DFT results

Within r2SCAN meta-GGA, the (312) facet of Fe7Co4Ga (Cmmm, no. 65) is found to have a surface energy σ of 2.5 J/m^2.
Within r2SCAN meta-GGA, the (310) facet of filled β-Mn-type Mo3Pt2N is found to have a surface energy σ of 2.7 J/m^2.